| Compound | System | Theory | Remark | C_Q (e²qQ/h) of ⁶⁷Zn [MHz] | EFG asymmetry parameter η |
|---|---|---|---|---|---|
| amorphous Ga-Zn oxide (Ga:Zn = 1:5) | Zn atom (bonded to 4 O; 3.33 Å from the defect) at an O vacancy (charge +2; the missing O was bonded to 4 Zn; nearest metals Zn at 2.3 Å, Zn at 2.4 Å, Zn at 2.6 Å, Zn at 3.3 Å and Zn at 3.4 Å) | r2SCAN | such values missed their lab check; a learned potential made the glass; the sign means little, as η is near 1 | 18.0 | 0.98 |
| a-In-Zn-O (cation ratio In:Zn = 1:3) | Zn atom (bonded to 4 O at 1.91 to 2.02 Å), defect-free, quenched sample 7 | r2SCAN | such values missed their lab check; a learned potential made the glass | -14.4 | 0.77 |
| amorphous Ga-Zn oxide (Ga:Zn = 1:2) | Zn atom (with a share of the trapped electrons; neighbours O at 1.95, 1.95 and 2.02 Å; nearest metal Ga at 2.51 Å; 1.42 Å from the defect) at an O vacancy (charge 0; the missing O was bonded to 1 Ga and 3 Zn; nearest metals Zn at 1.4 Å, Ga at 1.7 Å, Zn at 1.9 Å, Zn at 2.4 Å and Zn at 3.4 Å) | HSE06 on r²SCAN geometries | such values missed their lab check; a learned potential made the glass | 17.5 | 0.30 |